DFT results

(100)-oriented half-Heusler LiAlSi surface, terminated by half a layer of LiAl over Si by r²SCAN -> work function 3.59 eV
Sc2SeS2 (Immm), substitutional zirconium on the scandium site (ZrSc) by r2SCAN with HSE06 band edges -> zero-phonon line energy E_ZPL for capture of a hole by the defect with charge 0 1.88 eV, Franck–Condon relaxation energy on hole trapping by the 0 charge state 0.23 eV, mean phonon energy Eph for capture of a hole by the 0 charge state 35 meV, lower bound on the Huang–Rhys factor S for hole capture in charge state 0 6.4, crossing-point barrier for nonradiative multiphonon hole capture by the center in charge state 0 3.01 eV, free-to-bound emission peak (radiative hole capture, initial q = 0) 1.65 eV